{"formula": "CsScTe₂", "sg": "Ama2, no. 40", "case": "at the lattice parameters of CsAlTe₂", "xc": "PBEsol", "bulk elastic modulus [GPa]": 8}
{"formula": "BaScCuTe₂Se", "sg": "Cmc2₁, no. 36", "xc": "r2SCAN", "E_form [eV per atom]": -1.48}
{"formula": "CoNi₂Ga", "sg": "P4/mmm, no. 123", "case": "-3% biaxial strain parallel to (001), zero out-of-plane strain", "xc": "PBEsol", "magnetic moment per atom [μB/atom]": 0.43}
{"formula": "PtNi3Se6", "sg": "R3", "xc": "M06-SX", "calculated bandgap energy [eV]": 0.00}
{"formula": "K₃AgH₄", "sg": "Imm2, no. 44", "xc": "PET-OMat-S (machine-learned potential)", "atomic volume [Å³ per atom]": 20.5}
{"formula": "In₂SSeTe", "sg": "Pm, no. 6", "xc": "rev-vdW-DF2", "E_form [eV per atom]": -0.45}
{"formula": "NiAs-type NbS", "sg": "P63/mmc", "case": "started as NiAs type", "xc": "LDA", "elastic stiffness coefficient c13 [GPa]": 159.9, "elastic stiffness coefficient c33 [GPa]": 384.8, "elastic stiffness coefficient c44 [GPa]": 197.2, "Poisson's ratio (Hill)": 0.270, "polycrystalline longitudinal sound velocity [km s⁻¹]": 7.200, "v_t (polycrystal) [km s⁻¹]": 4.040}
{"formula": "MgRhF₆", "sg": "R-3, no. 148", "xc": "HSE06", "calculated bandgap energy [eV]": 2.17}